{"formula": "Li4MoFe8", "sg": "I4/m", "xc": "DFT-r2SCAN", "rigidity modulus [GPa]": 34, "E-modulus [GPa]": 88}
{"formula": "YCoAl2", "sg": "Cmcm", "xc": "DFT-r2SCAN", "rigidity modulus [GPa]": 52, "E-modulus [GPa]": 132}
{"formula": "TiCoGa", "sg": "P-62m", "xc": "DFT-r2SCAN", "rigidity modulus [GPa]": 76, "E-modulus [GPa]": 196}
{"formula": "Y4O4TeF2", "sg": "I4/mmm", "xc": "DFT-r2SCAN", "rigidity modulus [GPa]": 51, "E-modulus [GPa]": 132}
{"formula": "Li5CoIr3", "sg": "P-62m", "xc": "DFT-r2SCAN", "rigidity modulus [GPa]": 29, "E-modulus [GPa]": 81}
{"formula": "ZnIn2Ga4SnN8", "sg": "P-4", "xc": "DFT-r2SCAN", "rigidity modulus [GPa]": 82, "E-modulus [GPa]": 211}
{"formula": "Sm2CoHfO6", "sg": "P21/c", "xc": "r²SCAN+U+rVV10", "rigidity modulus [GPa]": 71, "E-modulus [GPa]": 188}
{"formula": "Mg6Cu16Si7", "sg": "Fm-3m", "xc": "DFT-PBEsol", "rigidity modulus [GPa]": 64, "E-modulus [GPa]": 163}
{"formula": "ScAl", "sg": "Pm-3m", "xc": "DFT-PBEsol", "rigidity modulus [GPa]": 39, "E-modulus [GPa]": 101}
{"formula": "CoTeS", "sg": "Pca21", "xc": "DFT-r2SCAN", "rigidity modulus [GPa]": 53, "E-modulus [GPa]": 131}
{"formula": "trirutile magnesium bismuthate", "xc": "r²SCAN+rVV10", "rigidity modulus [GPa]": 70, "E-modulus [GPa]": 181}
{"formula": "CsNb3SnSb4", "sg": "P6/mmm", "xc": "r²SCAN+rVV10", "rigidity modulus [GPa]": 19, "E-modulus [GPa]": 48}
{"formula": "half-Heusler YAuSn", "xc": "DFT-r2SCAN", "rigidity modulus [GPa]": 46, "E-modulus [GPa]": 117}
{"formula": "Nd5NSe4", "sg": "C2/m", "xc": "DFT-PBEsol", "rigidity modulus [GPa]": 47, "E-modulus [GPa]": 119}
{"formula": "Sr3Mg4ON4", "sg": "C2/m", "xc": "DFT-r2SCAN", "rigidity modulus [GPa]": 61, "E-modulus [GPa]": 148}
{"formula": "CaMg4Se4S", "sg": "I4/m", "xc": "r²SCAN+rVV10", "rigidity modulus [GPa]": 45, "E-modulus [GPa]": 110}
{"formula": "NbMoC", "sg": "P4/nmm", "xc": "DFT-r2SCAN", "rigidity modulus [GPa]": 150, "E-modulus [GPa]": 380}
{"formula": "LiLu2CuSe4", "sg": "P21/c", "xc": "DFT-r2SCAN", "rigidity modulus [GPa]": 29, "E-modulus [GPa]": 75}
{"formula": "HgCd3O4", "sg": "I-42m", "xc": "DFT-r2SCAN", "rigidity modulus [GPa]": 11, "E-modulus [GPa]": 32}
{"formula": "SrPd9Hg2", "sg": "I4/mmm", "xc": "DFT-r2SCAN", "rigidity modulus [GPa]": 28, "E-modulus [GPa]": 78}
{"formula": "RbSrBi", "sg": "P4/nmm", "xc": "r²SCAN+rVV10", "rigidity modulus [GPa]": 7, "E-modulus [GPa]": 19}
{"formula": "Y2RhCuAs2", "sg": "Pmmn", "xc": "DFT-r2SCAN", "rigidity modulus [GPa]": 45, "E-modulus [GPa]": 118}
{"formula": "Mo3NiGe3Si", "sg": "R3", "xc": "DFT-r2SCAN", "rigidity modulus [GPa]": 93, "E-modulus [GPa]": 239}
{"formula": "Dy(IO3)3", "sg": "P21/c", "xc": "DFT-r2SCAN", "rigidity modulus [GPa]": 26, "E-modulus [GPa]": 59}
{"formula": "La2BeGeO6", "sg": "Fm-3m", "xc": "DFT-r2SCAN", "rigidity modulus [GPa]": 102, "E-modulus [GPa]": 261}
{"formula": "Zr5Si4", "sg": "P41212", "xc": "DFT-r2SCAN", "rigidity modulus [GPa]": 89, "E-modulus [GPa]": 221}
{"formula": "InAlBr6", "sg": "R3", "xc": "r²SCAN+rVV10", "rigidity modulus [GPa]": 10, "E-modulus [GPa]": 26}
{"formula": "HgIn2SnS6", "sg": "I41/amd", "xc": "DFT-r2SCAN", "rigidity modulus [GPa]": 21, "E-modulus [GPa]": 57}
{"formula": "Ni4MnGe3O12", "sg": "R-3", "xc": "r²SCAN+U", "rigidity modulus [GPa]": 107, "E-modulus [GPa]": 275}
{"formula": "Ta5Ni21Pt5Te10", "sg": "I4", "xc": "DFT-r2SCAN", "rigidity modulus [GPa]": 34, "E-modulus [GPa]": 88}
{"formula": "B2 MnNi", "sg": "Pm-3m", "xc": "DFT-r2SCAN", "rigidity modulus [GPa]": 70, "E-modulus [GPa]": 183}
{"formula": "MnPt2Zn2Al2", "sg": "R-3m", "xc": "DFT-r2SCAN", "rigidity modulus [GPa]": 52, "E-modulus [GPa]": 139}